Hg5SeS4 (space group P3m1) was studied in Meep, on r²SCAN+rVV10, where its contrast for dense lines and spaces on the mask equals 99.8 % and its reticle-induced offset in best focus between two pitches equals 11.1 nm.
SnInPt4Ir2 (space group P4/mmm) was studied in Meep, on r²SCAN, where its contrast for dense lines and spaces on the mask equals 97.5 % and its reticle-induced offset in best focus between two pitches equals 5.9 nm.